Calculated properties

Within SCAN, rhombohedral ordered Mg3Sb0.5As1.5 (R-3m) (remark: doubtful: the cell and its end members may not have kept one structure) is found to have an alloy formation enthalpy from the Pn-3m parent compounds Mg3As2 and Mg3Sb2 of 5.788 meV/atom.
orthorhombic Mg3SbAs (Cmme) was studied in SCAN (remark: doubtful: the cell and its end members may not have kept one structure), where its alloy formation enthalpy from the Pn-3m parent compounds Mg3As2 and Mg3Sb2 equals 7.929 meV/atom.
Mg6Sb3As (R-3m) was studied in r²SCAN (remark: doubtful: the cell and its end members may not have kept one structure), where its alloy formation enthalpy from the Pn-3m parent compounds Mg3As2 and Mg3Sb2 equals 5.665 meV/atom.